First-principles data

At the LAK on r2SCAN geometries level, an O atom (bonded to 1 Ga and 2 Zn at 1.81 to 1.97 Å) in InGaZnO4 (amorphous) (pristine structure from quench run 8) (remark: such values missed their lab check; a learned potential made the glass) shows a quadrupole coupling C_Q of ¹⁷O of 5.88 MHz.